DFT results

Crystal; Space group; Case; Method; Remark; Result
monoclinic HfO2; P21/c; (10-1) surface, ending in O over Hf, from the bulk band edges; HSE06; -; ionisation energy 7.54 eV
calcium indium nitride (Ca₄In₂N); I4₁/amd; (103) surface plane, outermost layer Ca₂In, subsurface Ca₂InN; r²SCAN; -; "vertical relaxation of surface indium (negative towards the centre of the slab) -0.20 angstrom; vertical relaxation of surface calcium (negative towards the centre of the slab) -0.16 angstrom"
zinc gallium selenide (ZnGa₂Se₄); P4̄2m; zinc-site cobalt; r²SCAN with HSE06 band edges; further charges may be stable; "ε(+1/0) − Ev 0.28 eV; Ec − ε(+1/0) 1.89 eV; ε(0/-1) − Ev 2.01 eV; Ec − ε(0/-1) 0.16 eV"
scandium cobalt aluminum germanide (Sc₂CoAl₄Ge₂); I4/mmm; (103) surface plane, outermost layer Sc, subsurface Al; r²SCAN; -; mean in-plane tensile surface stress 0.4 N/m
lanthanum tin oxide (La₅Sn₃O); I4/mcm; (101) surface plane, outermost layer a half-occupied layer of La, subsurface Sn; r²SCAN; -; vertical relaxation of surface lanthanum (negative towards the centre of the slab) -0.39 angstrom
4H-silicon carbide; P6₃mc; oxygen in an interstitial position paired with silicon-site germanium; HSE06; -; "Eb (positive means attraction) for Ge_{Si}⁰ + Oᵢ⁺¹ -> (Ge_{Si}-Oᵢ)⁺¹ -0.22 eV; Eb (positive means attraction) for Ge_{Si}⁰ + Oᵢ⁰ -> (Ge_{Si}-Oᵢ)⁰ -0.11 eV; Eb (positive means attraction) for Ge_{Si}⁰ + Oᵢ⁻² -> (Ge_{Si}-Oᵢ)⁻² -0.12 eV"
ordered Hf₀.₇₅Ti₀.₂₅S₂; R3̄m; -; r²SCAN+rVV10; -; "exfoliation energy 16.6 meV/Å^2; energy of exfoliation 61 meV atom⁻¹; exfoliation energy from a more stable stacking 18.7 meV/Å^2; monolayer ionization energy 6.57 eV"
SrNb₀.₅Ge₀.₅O₃; Pm3̄m; statistically disordered mixed crystal; r²SCAN; -; "mean first-shell distance R for Nb–O pairs 2.02 angstrom; mean first-shell distance R for Ge–O pairs 1.95 angstrom"
SrGe2F6; C2/m; (110) surface, ending in F over Sr, from the bulk band edges; r²SCAN+rVV10; -; EA 1.55 eV
pyrite-type iron diselenide; -; selenium-site fluorine, growth conditions giving the lowest defect formation energy; r²SCAN with HSE06 band edges; -; "formation energy in the +1 charge state with the Fermi level at the valence band maximum 1.21 eV; formation energy in the 0 charge state with the Fermi level at the valence band maximum 2.44 eV; formation energy in the -1 charge state with the Fermi level at the valence band maximum 4.23 eV"
α-nickel molybdate; -; (111̄) surface plane, outermost layer 2 O, subsurface O, from the bulk band edges; r²SCAN+U; -; EA 3.96 eV
Zn3BeSe4; I-42m; Se vacancy; r²SCAN with HSE06 band edges; -; "zero-phonon line (ZPL) for hole capture at q = +1 1.69 eV; reorganisation energy λ for hole capture by a centre of charge +1 1.17 eV; mean energy of the phonons coupled to hole capture by a centre of charge +1 16 meV; Huang–Rhys factor (lower bound) for hole capture in the +1 charge state 73.1; crossing-point barrier for nonradiative multiphonon hole capture by the center in charge state +1 0.06 eV"
příbramite (copper antimony diselenide); Pnma; selenium self-interstitial; DD-RSH-CAM; -; "ε(+1/0) − Ev 0.44 eV; Ec − ε(+1/0) 0.87 eV; ε(0/-2) − Ev 1.16 eV; Ec − ε(0/-2) 0.15 eV"
ruthenium aluminum silicide (Ru₃Al₂Si₃); P1̄; hydrogen in an interstitial position, growth conditions giving the lowest defect formation energy; r²SCAN with HSE06 band edges; -; formation energy (EF = Eg/2) 1.70 eV
3R-copper indium oxide; -; indium self-interstitial; r²SCAN with HSE06 band edges; further charges may be stable; "zero-phonon line for electron capture in charge state +2 1.22 eV; Franck–Condon shift for electron capture at charge +2 0.25 eV; ⟨ħω⟩ (e⁻ capture, initial q = +2) 35 meV; lower limit on the Huang–Rhys factor for electron capture by a center of charge +2 7.2; classical electron capture barrier for charge state +2 0.92 eV; vertical emission energy for radiative electron capture by the +2 state 0.97 eV"
K₂AgSb₃O₉; Pn3̄; antimony-site tungsten; r²SCAN with HSE06 band edges; further charges may be stable; "number of unpaired electrons (q = +1) 0.00; number of unpaired electrons (q = 0) 1"